Simulation summary

cubic carbon (Fd-3m, cubic), vacancy-magnesium pair (V_{C}–Mg_{C}), charge -3, spin 1/2, about Ci symmetry, nucleus: C with 3 C at 1.49 to 1.51 Å and 1 Mg at 2.07 Å, with the most spin, mean of 2 alike by HSE06 → ¹³C hyperfine tensor eigenvalue with the smallest absolute value 61.0 MHz, middle principal component of the carbon-13 HFC tensor (ordered by magnitude) 61.6 MHz, ¹³C hyperfine principal value Azz (largest in magnitude) 134 MHz, core spin-polarisation contribution to the ¹³C Fermi contact term -27.3 MHz
α-alumina, vacancy-carbon pair (V_{Al}–C_{Al}), charge +3, spin 5/2, about C1 symmetry, nucleus: C with 3 O at 1.28 to 1.29 Å, part of the defect, 6.87 Å from the atom with the most spin by HSE06 → ¹³C hyperfine tensor eigenvalue with the smallest absolute value -0.10 MHz, middle principal component of the carbon-13 HFC tensor (ordered by magnitude) -0.29 MHz, ¹³C hyperfine principal value Azz (largest in magnitude) 0.42 MHz, core spin-polarisation contribution to the ¹³C Fermi contact term 0.00 MHz
4H-silicon carbide (P6_3mc, hexagonal), vanadium dopant on a silicon site neighboring silicon on the carbon site, 4H polytype, charge -1, spin 1, on the quasi-cubic site of C and the quasi-cubic site of Si, about C3v symmetry, nucleus: C with 3 Si at 1.83 to 1.84 Å and 1 V at 2.00 Å, 2.0 Å from the atom with the most spin, mean of 3 alike by HSE06 → ¹³C hyperfine tensor eigenvalue with the smallest absolute value -7.35 MHz, middle principal component of the carbon-13 HFC tensor (ordered by magnitude) -10.9 MHz, ¹³C hyperfine principal value Azz (largest in magnitude) -12.6 MHz, core spin-polarisation contribution to the ¹³C Fermi contact term 0.84 MHz